Simulation summary

crystal, case, theory, remark, calculated mean energy of the In p level in the gap (above the valence band edge) [eV], calculated bottom of the In p level in the gap (above the valence band edge) [eV], calculated top of the In p level in the gap (above the valence band edge) [eV], occupation of the In p level between the VBM and CBM [%], share on In of the In p level in the gap [%]
"SiC (polytype 3C, space group F-43m, dopant In, C-site dopant occupancy 6.25%, concentration 3.0×10²¹ cm⁻³)", "periodic array of neutral dopants, at the undoped r2SCAN lattice, no spin-orbit coupling", r²SCAN, not checked against measurements; the valence band edge is ill-defined, 1.35, 0.89, 1.81, 86, 31